Simulation summary

Au3AgZn2 [P4/mmm] was studied in AM05 (remark: doubtful: it includes the strain energy of another functional's geometry), where its ΔEf equals -0.17 eV/atom. Within rSCAN, ordered Ga0.75Al0.25P0.25As0.75 [Amm2] (remark: doubtful: it includes the strain energy of another functional's geometry) is found to have a ΔEf of -0.51 eV/atom. ordered Sc0.5Al0.5N [R3m] was studied in optB88-vdW, where its ΔEf equals -1.67 eV/atom. Nb6AlSn [Pm-3] was studied in hybrid DFT (HSE06), where its ΔEf equals -0.25 eV/atom. Within AM05, In3GaAlAs5 [Cm] is found to have a ΔEf of -0.26 eV/atom. Within MACE-MPA-0 (machine-learned potential), MgBeGe2P4 [I-4] is found to have a ΔEf of -0.25 eV/atom. Ti5C2N3 [P-6m2] was studied in DFT (PBEsol), where its ΔEf equals -1.02 eV/atom. Ba3InO5 [I4/mcm] was studied in DFT (PBEsol), where its ΔEf equals -2.16 eV/atom. Within DFT (PBEsol), AgInSnS4 [I-4] is found to have a ΔEf of -0.41 eV/atom. LaHf2Zn [P4/mmm] was studied in AM05, where its ΔEf equals 0.04 eV/atom. Ga5N4As [R3m] was studied in DFT (PBEsol), where its ΔEf equals -0.32 eV/atom. Within vdW-DF-cx, Ti4IrZn3 [P4/mmm] (remark: doubtful: it includes the strain energy of another functional's geometry) is found to have a ΔEf of -0.38 eV/atom. Within r2SCAN+rVV10, BSi2P [I-42d] (remark: doubtful: it includes the strain energy of another functional's geometry) is found to have a ΔEf of -0.21 eV/atom. Within DFT (r2SCAN), ScIn3O6 [R3] is found to have a ΔEf of -2.32 eV/atom. Within RPA@r2SCAN, AuSnSb [F-43m] is found to have a ΔEf of 0.05 eV/atom. Rh3P3ICl5 [P31m] was studied in MACE-MPA-0+D3(BJ) (machine-learned potential), where its ΔEf equals -0.78 eV/atom.